Compound	System	Method	Remark	Equilibrium trap charge state with EF at Ev of Si [e]	Stable charge state at the Si CBM [e]
V_O near an interface of HfO2/SiO2/Si(001)	0.5 Å into the amorphous SiO2 from interface 2, the first interface of SiO2 with HfO2, at a site bonded to 2 Hf + 1 Si	HISS	one site in one model; shallow levels aren't counted; the defect moves or rebonds away from this site	2	0.00
SiO2/Si(001) (model 2)	Si dangling bond (backed by three Si, a centre of the Pb family) near the interface, depth in Si = 1.3 Å, relative to interface 2	r2SCAN	one site in one model; shallow levels aren't counted	0.00	-1